DFT results

Crystal; Case; Theory; Remark; Excess energy per surface area (mean of both faces, relative to the crystal and free HF and H2O at 0 K) [J/m²]; Energy relative to the bulk monoclinic (P21/c) phase and free HF and H2O at 0 K [meV per cation]; Energy above the lowest structure found for this film [meV per cation]
vacuum-separated Hf₀.₅Zr₀.₅O₂ (011) slab containing 8 cation planes and constructed from the non-centrosymmetric orthorhombic structure (space group Pca2_1); polar axis c, Hf and Zr in alternate planes, with 2 × (F⁻ added on the positive face and O replaced by F on the negative face) per 37 Å² cell; r²SCAN+rVV10; "not checked against measurements; includes the effect of the field from its faces' net charge; it may have no barrier to the lower form; only metastable"; 0.850; 287.3; 20